{"compound": "Sn2SiGe2", "space_group": "R3m", "system": "at 4 GPa", "method": "DFT (PBEsol)", "calculated band gap [eV]": 0.00}
{"compound": "Mg2SnPbPAs3", "space_group": "#1", "method": "PBEsol0", "remark": "doubtful: it includes the strain energy of another functional's geometry", "energy of mixing from Mg2Sn2PAs3 and Mg2Pb2PAs3 in the C2 structure [meV/atom]": -0.012}